{"compound": "NbWSe2Te2", "space_group": "Cm, #8", "system": "substitutional Bi impurity at the Se site (site 1 of 4), Bi doping level: 12.5%", "method": "rVV10", "remark": "doubtful: the cells may differ in a second way, such as a distortion that only some of them made, so their differences needn't come from the stated change", "average DOS within approximately ±0.4 eV of the Fermi level [states/eV per atom]": 0.589}
{"compound": "Ti5Si3", "space_group": "P6_3/mcm, #193", "system": "substitutional Hf impurity at the Ti site (8-fold site), substitution level 1/30", "method": "WC", "remark": "doubtful: it includes the strain energy of another functional's geometry", "substitution energy [eV]": 0.6}
{"compound": "YSc2S3", "space_group": "P-3m1", "system": "(10-10) surface, 6.4 Å film", "method": "HSEsol+SOC", "remark": "doubtful: it includes the strain energy of another functional's geometry", "surface formation energy [J/m²]": 1.3}
{"compound": "VSe2", "space_group": "P63/mmc", "system": "sheet, 4 layers", "method": "DFT (r2SCAN)", "average DOS within approximately ±0.2 eV of the Fermi level [states/eV per atom]": 0.348, "spin polarization near the Fermi level [%]": 61.40, "highest spin magnetic moment among all atomic sites [Bohr magnetons]": 1.269}
{"compound": "Ta2O5", "space_group": "Cmmm", "system": "In substituting for Ta, 1 in 12", "method": "DFT (PBEsol)", "substitution energy [eV]": 8.4}
{"compound": "LaSAt", "space_group": "R-3m, #166", "system": "neutral At vacancy, 24-atom host supercell, chemical potentials taken from the elemental phases", "method": "HSE06+D3(BJ)", "remark": "doubtful: it includes the strain energy of another functional's geometry", "defect formation energy [eV]": 4.0}
{"compound": "La3Ni4Si2 (010) surface", "space_group": "C2/m, #12", "system": "slab thickness = 8.0 Å", "method": "r2SCAN+rVV10", "average DOS within approximately ±0.2 eV of the Fermi level [states/eV per atom]": 0.829}
{"compound": "chalcopyrite AgAlS2", "space_group": "I-42d, #122", "system": "substitutional Ir impurity at the Al site, substitution level 1/8", "method": "DFT (r2SCAN)", "substitution energy [eV]": 4.8}